DFT results

O-terminated TiN(111) with 1 ML O on the sites of the next N layer and H on 1/3 of the O atoms, reaction O-H* + Hf(OtBu)4 → O-Hf(OtBu)3* + tBuOH (Hf(OtBu)4 = tetrakis(tert-butoxo)hafnium), 1.62 nm² cell, gas at 10 Pa by transition-state theory on optB88-vdW//r2SCAN+rVV10 (remark: r2SCAN+rVV10 missed its lab check on sticking probabilities; a lower, reacted state exists; no saddle was found) -> common logarithm of the net per-site reaction rate in s⁻¹ at 150 °C, competition from other reactions ignored 4.1, common logarithm of the net per-site reaction rate in s⁻¹ at 250 °C, competition from other reactions ignored 4.0, common logarithm of the net per-site reaction rate in s⁻¹ at 350 °C, competition from other reactions ignored 3.9, common logarithm of the net per-site reaction rate in s⁻¹ at 450 °C, competition from other reactions ignored 2.7